Simulation summary

MgSnS2 (P4/nmm), at 6 GPa by r2SCAN+rVV10 => calculated E_gap 0.54 eV
NbTaAs2 (Imm2), under biaxial strain of +0.8% in the (100) plane by DFT-r2SCAN => length of lattice vector a 3.418 angstrom, unit cell dimension b 3.486 angstrom, c 11.85 angstrom, mass density 9.971 g/cm³, mean NN distance 2.626 angstrom, minimum first-shell coordination distance d_min of As 2.624 angstrom